Calculated properties

OH-terminated α-Al2O3(0001) with 15.3 bridging OH nm⁻², band of the O-H stretch of hydrogen-bonded OH bonded to two Al (the higher in wavenumber of 2 such; one mode per cell) at the reacting site before the step O-SiMe3* + TiCl4 → O-TiCl3* + SiMe3Cl (earlier: SiMe3(NMe2) binds at O-H and loses NMe2 as HNMe2), 1.4 nm² cell
functional: rev-vdW-DF2
remark: such values missed their lab check in r2SCAN+rVV10
harmonic normal-mode frequency: 3725 1/cm

interstitial oxygen in amorphous indium gallium zinc oxide (In:Ga:Zn = 2:1:3), mean over sites
functional: r2SCAN + transition-state theory
remark: a learned potential made the glass; not checked against measurements; it may sooner change its charge at some sites; a lower hop is often missed
log10 of the lowest-barrier hop rate per second, charge -2, spare oxide ion moving on, at 100 °C: 0.1
log10 of the lowest-barrier hop rate per second, charge -2, spare oxide ion moving on, at 250 °C: 3.8
log10 of the lowest-barrier hop rate per second, charge -2, spare oxide ion moving on, at 400 °C: 5.8

bixbyite indium oxide, Zn_In–N_O, charge -1, spin 1/2, on the In site with 6 O at a mean 2.19 Å, about C1 symmetry, nucleus: Zn with 5 O at 2.01 to 2.22 Å, part of the defect, 2.63 Å from the atom with the most spin
functional: DD-PBE0 on HSE06 geometries
remark: the sign means little, as η is near 1
zinc-67 nuclear quadrupole coupling constant (NQCC): 10.9 MHz

SiH(CH3)3 on I/Mo(110) at an I precoverage of 5.3 atoms/nm², 1.12 nm² cell
functional: RPBE//rev-vdW-DF2
remark: the same calculation in rev-vdW-DF2 missed its lab check on clean surfaces; an adsorbed state may be short-lived; it may split as it lands
ΔΔE_ads vs. clean surface (positive = weaker binding): -0.24 eV

rhodium (Rh) (Fm-3m), cleavage fracture on a (111) plane decorated with Y_Rh substitutional defects, 4.0 Y per nm² or 1 per 4 primitive cells of the plane, neutral cell, cut between atomic planes 2.19 Å apart
functional: r2SCAN+rVV10 on r2SCAN geometries
remark: not checked against measurements; r2SCAN probably overstates the clean faces' magnetism
W_sep(with Y) − W_sep(pure) per Y atom for rigid cleavage: -0.77 eV
ideal cleavage strength (rigid separation, estimated at the opening where the r2SCAN stress peaks): 31.4 GPa
peak traction change Δσ_max/σ_max,0 relative to the pure crystal (estimated at the r²SCAN peak opening): -15.4 %

Zr-doped wurtzite Al0.75Sc0.25N with Zr on 6.25% of cation sites and charge-compensating vacancies on 2.08% of cation sites, (0001) film at +1% biaxial strain, one quasi-random Al32Sc12Zr3N48 cell, uniform polarization reversal through the layered hexagonal structure
functional: r2SCAN+rVV10
remark: this method missed its lab check; real films switch at far lower fields
theoretical intrinsic coercivity from the steepest slope of the polarization-reversal path, forward: 16.9 MV/cm
intrinsic coercive field for backward switching, from the steepest slope of the energy path: 16.2 MV/cm

interstitial Cl in amorphous In-Ga-Zn oxide (In:Ga:Zn = 1:1:4), charge -1, as a chloride ion, with Cl bonded to Zn at 2.43 Å, In at 2.57 Å, Zn at 2.77 Å
functional: r²SCAN
remark: a learned potential made the glass
highest harmonic wavenumber of the defect with the host atoms frozen: 243 1/cm
net charge on that Cl (Bader partitioning): -0.68 e

amorphous InZnO_x (In/Zn = 1/2), O atom (neighbours Zn at 1.99 Å (which has 4 O), Zn at 2.09 Å (4 O), In at 2.10 Å (5 O), In at 2.25 Å (6 O); 1.68 Å from the defect) at an O vacancy (charge +2; the missing O was bonded to 2 In and 2 Zn; nearest metals Zn at 1.9 Å, In at 1.9 Å, Zn at 2.0 Å, In at 2.5 Å and Zn at 3.0 Å)
functional: LAK ΔSCF on r2SCAN geometries
remark: not checked against measurements; a learned potential made the glass; without the cell's charged background, about 0.2 eV higher per unit of positive charge
XPS chemical shift ΔEb of the O 1s level relative to its mean in the defect-free film: 0.49 eV

isolated Ag adatom on Au(100)
functional: r2SCAN+rVV10
remark: this method missed its lab check on barriers
hopping diffusion barrier E_hop along the lowest-barrier direction: 0.607 eV
exchange diffusion barrier with a surface atom: 0.424 eV

otherwise bare GaSb(110), reaction Ga(CH3)2* → GaCH3* + CH3* (decomposition of an adsorbed fragment; the group's CH3 moves to a surface Ga atom that is three or more bonds from its site, and its Ga atom bonds to a surface Sb atom that is two bonds from its site) at two bonded surface atoms (Ga-CH3 and Sb-Ga(CH3)2), 1.58 nm² cell
functional: rev-vdW-DF2//r2SCAN+rVV10
remark: r2SCAN+rVV10 missed its lab check on barriers; a lower path may exist
Ea from the start of the path: 0.89 eV
reverse barrier height Eb,rev: 0.35 eV

hydrogenated amorphous silicon carbide (a-SiC:H, 42 at.% H, Si40C44H60 cell), one CO molecule, at one cell's bottleneck, in a ring of 9 Si and 9 C atoms, centred 1.61 Å from the nearest atom of the undisturbed glass, closest contact C to H 1.85 Å, at the transition state
functional: r2SCAN+rVV10
remark: the glass is a bond-switching model; for the intact gas, which may also react with the glass
QTAIM charge of the molecule: -0.11 e
bond length of the molecule: 1.144 Å
max. glass-atom displacement: 1.09 Å
host strain energy: 0.97 eV

a-InGaZnO (In:Ga:Zn = 3:2:1), O atom (bonded to 2 In and 1 Zn; to 2 In and 2 Zn without the defect; 2.70 Å from the defect) at an O vacancy (charge 0; the missing O was bonded to 1 In, 1 Ga and 2 Zn; nearest metals Ga at 1.7 Å, Zn at 2.0 Å, In at 2.4 Å, Zn at 2.5 Å and Ga at 3.2 Å)
functional: LAK on r2SCAN geometries
remark: such values missed their lab check; a learned potential made the glass
¹⁷O quadrupolar coupling constant C_Q: 4.72 MHz